Simulation summary

Mo substituting for Ni at the (110) twin boundary in MnP-type NiSi (one solute atom per 0.68 nm²) was studied in DFT (PBEsol) (remark: not checked against measurements), where its impurity segregation energy at the most favourable site with respect to a substitutional lattice site in bulk NiSi (negative = exothermic) equals -0.41 eV.